1. PbIn2Te4, freestanding sheet: HSE06 theoretical band gap 0.34 eV